At the HSE06 level, La2AgAuIn4 in Amm2 shows a θ_D from the mean sound velocity of 221.2 K.
At the LDA level, rhombohedral ordered In0.5Ga0.5As0.25Sb0.75 in R-3m (remark: doubtful) shows a DOS near E_F (about ±0.2 eV) of 0.581 states/eV per atom.